Simulation summary

Within PBEsol, orthorhombic Ca3SiO (#74) (remark: without LO-TO splitting) is found to have a highest zone-center phonon of 389 cm-1.
Within PBEsol, Sr2GeSe4 (Ama2) (-2.25% biaxial strain in the (001) plane) (remark: without LO-TO splitting) is found to have a highest zone-center phonon of 280 cm-1.